{"compound": "Ta₂Ba₄O₉", "space_group": "No. 150", "method": "HSE06", "computed minimum direct band gap [eV]": 5.10}
{"compound": "olivine-type BeNa₂F₄", "method": "HSE06", "computed energy band gap [eV]": 9.26}
{"compound": "MoW₂O₂Br₁₁", "space_group": "No. 1", "method": "r2SCAN+rVV10", "cell volume per atom [Å³/atom]": 29.7}
{"compound": "Mo₃BaO₃N₂", "space_group": "No. 53", "method": "r2SCAN", "shear modulus μ [GPa]": 137, "Young's modulus E [GPa]": 343}
{"compound": "GaCuI₄", "space_group": "No. 82", "method": "r2SCAN", "ΔE_f [eV/atom]": -0.48}
{"compound": "FeMnTeO₆", "space_group": "No. 102", "method": "r2SCAN+U", "magnetic moment per atom [μB per atom]": 0.11}
{"compound": "AlMo₃Pa₂", "space_group": "No. 194", "method": "PBE", "calculated density [g/cm3]": 11.19, "energy relative to competing phases [meV atom⁻¹]": 71, "atomisation energy per atom [eV/atom]": 6.13, "DOS at the Fermi level [per eV per atom]": 1.09}
{"compound": "CuBS₂", "space_group": "No. 122", "method": "HSEsol", "cell volume per atom [Å³/atom]": 13.8}
{"compound": "RhSCl", "space_group": "No. 11", "method": "r2SCAN+rVV10", "calculated density [g/cm3]": 4.88, "energy relative to competing phases [meV atom⁻¹]": 11, "atomisation energy per atom [eV/atom]": 4.18}
{"compound": "Au₂Cu₄O₇", "space_group": "No. 5", "method": "r2SCAN", "cell volume per atom [Å³/atom]": 12.3}
{"compound": "PaCl₄F", "space_group": "No. 87", "method": "r2SCAN+rVV10", "computed energy band gap [eV]": 2.64}
{"compound": "BiCaNa", "space_group": "No. 62", "method": "r2SCAN", "cell volume per atom [Å³/atom]": 33.0}
{"compound": "Ca₂SrBr₆", "space_group": "No. 162", "method": "optB88-vdW", "magnetic moment per atom [μB per atom]": 0.00}
{"compound": "Y4Pd3", "space_group": "I-43d", "method": "PBEsol", "calculated density [g/cm3]": 6.90, "DOS at the Fermi level [per eV per atom]": 0.53}
{"compound": "Zn₂HgCl₆", "space_group": "No. 12", "system": "gap: HSE06, wavelength: 589, thickness: 500", "method": "an independent-particle absorption spectrum (r2SCAN+rVV10, shifted to HSE06's gap)", "computed absorption onset relative to the band gap [eV]": 0.45, "spread of the absorption onset energy E_onset between polarisations [eV]": 0.18, "abs. coeff. (589 nm) [per μm]": 0.00, "maximum theoretical power conversion efficiency (PCE) of a solar absorber layer 500 nm thick [%]": 0.0, "real part of the complex refractive index at 589 nm": 1.93, "589 nm birefringence": 0.123}
{"compound": "orthorhombic perovskite NiNaF₃", "method": "r2SCAN+U", "calculated density [g/cm3]": 4.08, "energy relative to competing phases [meV atom⁻¹]": -20}